crystal & system & method & remark & trap energy ET − EV for the 0/-1 transition, with respect to the a-Si3N4 valence band [eV] & trap energy ET − EV for the -1/-2 transition, with respect to the a-Si3N4 valence band [eV] \\
\hline
Si dangling bond (backed by two N and one O) with Sb in place of the Si near the interface of SiO2 on Si3N4 & d_int = 0.7 Å (in a-Si3N4, from interface #2) & HISS & one site in one model; the same calculation in HSE06 missed its lab check & 3.55 & 4.19 \\